Simulation summary

Re on Si's site in beta-Si3N4 in P63/m (charge +1, spin 1, about Cs symmetry, nucleus: Si with 4 N at 1.71 to 1.76 Å, 2.93 Å from the atom with the most spin) was studied in PBEsol on HSE06 geometries (remark: the isotropic part lacks core polarization), where its Si-29 contact hyperfine constant equals -23.1 MHz and its anisotropic ²⁹Si hyperfine constant b (A∥ = a + 2b) equals -1.30 MHz.